First-principles data

Compound & Space group & System & Method & Remark & Result \\
\hline
YSi & Cmcm, No. 63 & 0.2 at% Si above stoichiometry & r²SCAN + dilute-defect thermodynamics & this method missed its lab check on diffusion in compounds & Ea^eff (Y_i, b axis, 300 °C), formation + migration 9.38 eV \\
Al₂Y & Fd3̄m, No. 227 & 0.2 at% Al above stoichiometry & PBEsol + dilute-defect thermodynamics & the same calculation in r2SCAN missed its lab check on diffusion in compounds; a lower path may exist & effective activation energy for diffusion via the Y interstitial at 300 °C (formation + migration) 7.10 eV \\